crystal, space group, theory, formation energy per atom [eV/atom]
Y4Sb2AsTe, No. 10, r2SCAN+rVV10, -1.6
Hf2Ta4C3As3, No. 15, r2SCAN, -0.8
K3MoF8, No. 15, r2SCAN+U, -3.0
Mg2Sn5, No. 127, r2SCAN, 0.0
Ti6RuSb2, No. 189, r2SCAN, -0.5
Ni4IrPd3, I4/mmm, r2SCAN, 0.1
Tl2CeSe2Cl2, No. 139, r2SCAN+rVV10, -1.4
MnFeP4O12, No. 15, r2SCAN+U, -2.4